Calculated properties

We ran r2SCAN on Al substituting for Si at the coincidence interface of tetragonal MoSi2(110) with Ti-terminated TiN(111) (substituting on the most compressed Si site, one solute atom per 0.71 nm², matched at 4:9 surface cells, rotated by 0.1°, TiN strained by 0.9% and 0.6%) (remark: not checked against measurements; an idealized interface, with no sites tried inside the TiN) and found that its segregation energy from a substitutional site in bulk MoSi2 (negative if bound) is 0.37 eV.
When aluminum substituted on an Si site at the coincidence interface of tetragonal MoSi₂(110) with titanium(0001) (areal solute density 1/0.71 nm⁻², commensurate 4:9 surface cells, θ = 0.1°, ε(Ti) = 2.8%, 2.5%) is calculated with r2SCAN (remark: not checked against measurements; an idealized interface, with no sites tried inside the Ti; a lower structure may exist), the segregation energy from a substitutional site in bulk MoSi2 (negative if bound) (most stable site) is 0.27 eV.
When Sb substituting for Si at the tetragonal MoSi₂(110)/Ta-terminated WC-type TaN(0001) coincidence interface (0.71 nm² of interface per solute atom, surface cell ratio 4:9, relative rotation 0.1°, residual TaN strain 2.8% / 2.5%) is calculated with r2SCAN (remark: not checked against measurements; an idealized interface, with no sites tried inside the TaN), the segregation energy from a substitutional site in bulk MoSi2 (negative if bound) (most stable site) is -0.25 eV.
When S replacing Si at the coincidence interface between tetragonal MoSi₂ (110) and body-centred cubic Ta (110) (areal solute density 1/1.06 nm⁻², commensurate 3:7 surface cells, θ = 24.7°, ε(Ta) = 1.4%, -3.1%) is calculated with PBEsol (remark: not checked against measurements; an idealized interface, with no sites tried inside the Ta), the segregation energy from a substitutional site in bulk MoSi2 (negative if bound) (most stable site) is -0.99 eV.
We ran PBEsol on P substituting for Mo at the coincidence interface of tetragonal MoSi2(110) with β-Si3N4(0001) (one solute atom per 0.53 nm², matched at 3:1 surface cells, rotated by 29.9°, Si3N4 strained by 3.1% and 2.8%) (remark: not checked against measurements; an idealized interface, with no sites tried inside the Si3N4) and found that its segregation energy from a substitutional site in bulk MoSi2 (negative if bound) (most stable site) is -4.08 eV.
When Mn substituting for Mo at the coincidence interface of tetragonal MoSi₂(110) with O-terminated α-quartz SiO₂(0001) (solute at an Mo site, 1.9 Å from the interface plane, 1.59 nm² of interface per solute atom, matching 9:7 surface unit cells, rotated 19°, SiO₂ at 4.4% and 4% strain) is calculated with r2SCAN (remark: not checked against measurements; an idealized interface, with no sites tried inside the SiO2; the partner has distorted), the segregation energy from a substitutional site in bulk MoSi2 (negative if bound) is -1.25 eV.
When substitutional Mg on Mo sites at the (112)[11̄0] symmetric tilt grain boundary of C11b-MoSi₂ (solute coverage of one atom per 0.82 nm²) is calculated with PBEsol (remark: not checked against measurements), the segregation energy from a substitutional site in bulk MoSi2 (negative if bound) (most stable site) is -1.14 eV.